Simulation summary

## N vacancy near the interface of SiO2 on Si3N4 (model 2), 1.2 Å into the amorphous Si3N4 from interface 2, at a site bonded to 3 Si
HSE06 hybrid DFT results
remark: one site in one model; shallow levels aren't counted; the defect moves or rebonds away from this site
equilibrium trap charge state with EF at Ev of a-Si3N4: 1 e
stable charge state at the CBM of amorphous Si3N4: -1 e